First-principles data

1. V<sub>2</sub>Cr<sub>3</sub>Ru (space group No. 166), in the Ta<sub>2</sub>Cr<sub>3</sub>Ru lattice: r2SCAN density of states within about 0.2 eV of the Fermi level 1.229 states/eV per atom, spin polarisation near the Fermi level 23.77 %, largest spin moment on one atom 1.345 μB
2. CsCl-type InSe (space group No. 221): r2SCAN density of states within about 0.2 eV of the Fermi level 0.290 states/eV per atom, mean Fermi velocity 9.552 10⁵ m/s
3. Mn<sub>2</sub>CoPb<sub>3</sub> (space group No. 65), in the Mn<sub>2</sub>CoSn<sub>3</sub> lattice: r2SCAN density of states within about 0.2 eV of the Fermi level 0.531 states/eV per atom, spin polarisation near the Fermi level -17.53 %, largest spin moment on one atom 3.491 μB
4. MgTiAg4 (space group Cmmm), -1.5% uniaxial strain along [100]: HSE12 density of states within about 0.2 eV of the Fermi level 0.265 states/eV per atom, energy relative to the unstrained cell 2.138 meV/atom, uniaxial stress, positive in tension -2.580 GPa
5. TiNi<sub>3</sub>SiGe (space group No. 187), pressure: 4 GPa: LDA density of states within about 0.2 eV of the Fermi level 0.704 states/eV per atom
6. HfTi<sub>2</sub>Cr<sub>2</sub>N<sub>5</sub> (space group No. 160), +2.4% biaxial strain parallel to (0001): HSE12 density of states within about 0.2 eV of the Fermi level 0.130 states/eV per atom, spin polarisation near the Fermi level -27.96 %, largest spin moment on one atom 2.636 μB, energy relative to the unstrained cell 20.04 meV/atom, mean in-plane stress, positive in tension 13.52 GPa
7. Nb2Ru7Co (space group P3m1): HSE06 density of states within about 0.2 eV of the Fermi level 0.618 states/eV per atom, spin polarisation near the Fermi level 1.63 %, largest spin moment on one atom 2.288 μB
8. IrNiCuAl (space group No. 47): optPBE-vdW density of states within about 0.2 eV of the Fermi level 0.830 states/eV per atom, mean Fermi velocity 3.031 10⁵ m/s
9. ZrSi2 (space group Cmcm): LDA (remark: doubtful: the k-mesh, or the interpolation on it, may be too coarse) density of states within about 0.2 eV of the Fermi level 0.262 states/eV per atom
10. Ti8Pb (space group I4/mmm): PBEsol (remark: doubtful: the average over energy may be far from the value at the Fermi level itself, and can even change the other way) density of states within about 0.2 eV of the Fermi level 1.278 states/eV per atom
11. gray As, pressure: 0.5 GPa: r2SCAN+D3(BJ) density of states within about 0.2 eV of the Fermi level 0.067 states/eV per atom
12. RhCu<sub>2</sub>Al<sub>4</sub> (space group No. 65), +1% biaxial strain parallel to (001): PBEsol density of states within about 0.2 eV of the Fermi level 0.243 states/eV per atom, mean in-plane stress, positive in tension 2.637 GPa